{"compound": "Sn2WReS8", "space_group": "Pmm2", "method": "PBEsol", "remark": "doubtful: the cells may differ in a second way, such as a distortion that only some of them made, so their differences needn't come from the stated change", "mean atomic volume [Å³/atom]": 19.9}